Calculated properties

Zn2N [P42/mnm], on the lattice of Co2N by r²SCAN → mean distance to the nearest neighbour 1.817 Å, mean distance from the Zn site to its 3 nearest neighbours 1.878 Å
Ag1 Gd1 In1 [P-62m, #189], on the lattice of GdCuIn by PBEsol → mean distance to the nearest neighbour 2.828 Å, mean distance from the Ag site to its 9 nearest neighbours 2.888 Å
Mo1 Se4 Ti1 [C2/m, #12], on the lattice of HfTiSe4 by r2SCAN+rVV10 → mean distance to the nearest neighbour 2.586 Å, mean distance from the Mo site to its 6 nearest neighbours 2.599 Å
Zr2CN [C2/m], on the lattice of Ti2CN by r²SCAN → mean distance to the nearest neighbour 2.135 Å, mean distance from the Zr site to its 6 nearest neighbours 2.142 Å